First-principles data

According to r²SCAN+rVV10, the band of the antisymmetric C-H stretch of CH3 bonded to Si (4 modes per cell) at the reacting site after the step O-H* + SiMe3(OEt) → O-SiMe2(OEt)* + CH4 on amorphous SiO2 with 4.1 OH per nm² (1.5 nm² cell) (remark: one small patch, and a learned potential made the glass; the product may have lower forms) has a d_avg of the bonds involved in the stretching mode of 1.093 Å and a longitudinal Cartesian force constant between the bonded atoms of 30.3 eV/Å².